Calculated properties

Formula & Space group & Case & experiment & Method & Result \\
\hline
CdI2-type HfS2 & - & - & a = 3.64 Å (hexagonal), density = 6.03 g/cm³ & PBE+D3(BJ) & lattice constant a 3.598 Å; lattice constant c 5.758 Å; density 6.240 g/cm³; mean distance to the nearest neighbour 2.536 Å \\
ordered CdS0.5Se0.5 & R3m, rhombohedral & under biaxial strain of -1% in the (0001) plane & - & GGA-PBEsol & lattice constant a 4.170 Å; lattice constant c 20.86 Å; density 5.325 g/cm³; mean distance to the nearest neighbour 2.545 Å; shortest distance from Cd to its first shell of neighbours 2.518 Å; longest distance from Cd to its first shell of neighbours 2.632 Å \\